Simulation summary

adsorbed Mo(CO)6 on tetragonal MoSi2(112) (Si termination, 4.8 H/nm² preadsorbed), simulation cell of 1.65 nm² in the surface plane; rev-vdW-DF2; molybdenum–carbon bond length in the adsorbate 2.06 Å; carbon–oxygen bond length in the adsorbate 1.15 Å